DFT-PBE predicts that the (010) surface of Al₃P₂As [Imm2] (5.9 Å thick) has a mean nearest-neighbour distance of 2.377 Å, a film thickness measured between the outermost atomic centers of 4.314 Å and a minimum atomic pair distance r_min of 2.346 Å.
DFT-PBEsol gives Cu₂InGaO₄ [P3̄m1] a G_Hill of 43.62 GPa, a Young's modulus (Voigt–Reuss–Hill average) of 119.0 GPa, a single-crystal elastic constant C11 of 188.3 GPa, a single-crystal elastic constant C12 of 86.33 GPa and a single-crystal elastic constant C13 of 110.6 GPa.
PW91 gives VWMo₂Si₈ [I4̄m2] an electronic density of states near the Fermi level (within about 0.4 eV) of 0.261 states/eV per atom.
DFT-PBEsol gives the (001) surface of BiS₂ [C2/m] (13.2 Å thick) a VBM depth below vacuum of 4.91 eV.